Computed values

| formula | system | functional | remark | result |
|---|---|---|---|---|
| TaNbCSe2 | sheet | HSE12s | doubtful | density of states N(E) averaged over approximately E<sub>F</sub> ± 0.2 eV 0.186 states/eV per atom |
| Ni<sub>3</sub>GeTe<sub>2</sub> | two-dimensional structure, two layers, turned 180°, Te over Ge | HSE06+D3(BJ) | - | density of states N(E) averaged over approximately E<sub>F</sub> ± 0.2 eV 0.383 states/eV per atom |
| Mn<sub>2</sub>SSe<sub>2</sub> | two-dimensional structure, two layers, turned 180°, Se over Se | r2SCAN meta-GGA | - | density of states N(E) averaged over approximately E<sub>F</sub> ± 0.2 eV 0.268 states/eV per atom; spin polarization ratio near the Fermi energy 99.98 %; largest local spin magnetic moment μ<sub>spin</sub> 4.017 Bohr magnetons |
| Ti<sub>2</sub>PSe<sub>2</sub> | two-dimensional structure | HSE06+D3(BJ) | - | density of states N(E) averaged over approximately E<sub>F</sub> ± 0.2 eV 0.319 states/eV per atom |
| NiTe | two-dimensional structure, two layers, turned 180°, Te over Ni | r2SCAN meta-GGA | - | density of states N(E) averaged over approximately E<sub>F</sub> ± 0.2 eV 0.775 states/eV per atom |
| HfBiTe | two-dimensional structure | HSE06+D3(BJ) | - | density of states N(E) averaged over approximately E<sub>F</sub> ± 0.2 eV 0.357 states/eV per atom |
| FeCl<sub>2</sub> | two-dimensional structure, two layers, turned 180°, Cl over Cl | rev-vdW-DF2 | - | density of states N(E) averaged over approximately E<sub>F</sub> ± 0.2 eV 0.801 states/eV per atom; spin polarization ratio near the Fermi energy -100 %; largest local spin magnetic moment μ<sub>spin</sub> 3.498 Bohr magnetons; interlayer binding energy of the bilayer 0.161 J/m2 |
| InSb<sub>2</sub>Se | two-dimensional structure, two layers, parallel, Sb over Se | HSE03 | - | density of states N(E) averaged over approximately E<sub>F</sub> ± 0.2 eV 0.402 states/eV per atom |
| Ni<sub>2</sub>SnTe<sub>2</sub> | two-dimensional structure | r2SCAN+D3(BJ) | - | density of states N(E) averaged over approximately E<sub>F</sub> ± 0.2 eV 0.501 states/eV per atom |
| Mn<sub>2</sub>Ga<sub>2</sub>Se<sub>5</sub> | two-dimensional structure, two layers, parallel, Se over Se | r2SCAN+rVV10 | - | density of states N(E) averaged over approximately E<sub>F</sub> ± 0.2 eV 0.056 states/eV per atom; largest local spin magnetic moment μ<sub>spin</sub> 4.524 Bohr magnetons; interlayer binding energy of the bilayer 0.154 J/m2 |
| InSb<sub>2</sub>Te<sub>4</sub> | two-dimensional structure, two layers, parallel, Te over Sb | r2SCAN+D3(BJ) | doubtful | density of states N(E) averaged over approximately E<sub>F</sub> ± 0.2 eV 0.462 states/eV per atom |
| SnZnS<sub>2</sub> | two-dimensional structure, two layers, turned 180°, S over a hollow | r2SCAN meta-GGA | - | density of states N(E) averaged over approximately E<sub>F</sub> ± 0.2 eV 0.253 states/eV per atom |